DFT results

| Crystal | System | Functional | Remark | Result |
|---|---|---|---|---|
| an O vacancy with added N near the interface of amorphous HfO2 on amorphous InGa3Zn2O8 | 2.0 Å into the amorphous HfO2 from interface 1 | HSE | one site in one model; includes a wider rearrangement of the stack; a lower state of another sort isn't counted; a lower structure may be missing; the defect moves or rebonds away from this site; not checked against measurements | ΔE_pass relative to N2 molecules, E_F at mid-gap of a-InGa3Zn2O8 (negative = exothermic) -0.45 eV; reaction energy for passivating the defect with NH3 and liberating 3/2 H2, Fermi level at the middle of the amorphous InGa3Zn2O8 band gap (exothermic negative) 0.67 eV |
| an S vacancy with added N near the interface of amorphous SiO2 on monolayer MoS2 | 1.5 Å into the monolayer MoS2 from interface 1 | r2SCAN+rVV10 | one site in one model; not checked against measurements | energy of the passivation reaction with N2 molecules as the atom reservoir, Fermi level at the mid-gap of monolayer MoS2, exothermic < 0 -1.31 eV; passivation reaction energy (negative if exothermic) from NH3, releasing 3/2 H2 (Fermi level at mid-gap of monolayer MoS2) -0.32 eV |
| V_O + N near the interface of a-SiO2 on a-InGaZnO4 | distance from interface 2 into the amorphous InGaZnO4: 2.2 Å | HSE | one site in one model; the defect moves or rebonds away from this site; an unsure charge correction; a lower structure may be missing; the passivant doesn't stay bonded at the defect; includes a wider rearrangement of the stack; not checked against measurements | ΔE_pass relative to N2 molecules, E_F at mid-gap of a-InGaZnO4 (negative = exothermic) 0.77 eV; reaction energy for passivating the defect with NH3 and liberating 3/2 H2, Fermi level at the middle of the amorphous InGaZnO4 band gap (exothermic negative) 1.88 eV |
| O vacancy with added N near the interface of amorphous Al2O3 on β-Ga2O3(-201) | 1.1 Å deep, β-Ga2O3 side of interface 1 | r²SCAN | one site in one model; not checked against measurements | passivation reaction energy (negative if exothermic) exchanging atoms with N2 molecules (Fermi level at mid-gap of β-Ga2O3) 0.04 eV; passivation reaction energy (negative if exothermic) from NH3, releasing 3/2 H2 (Fermi level at mid-gap of β-Ga2O3) 1.03 eV |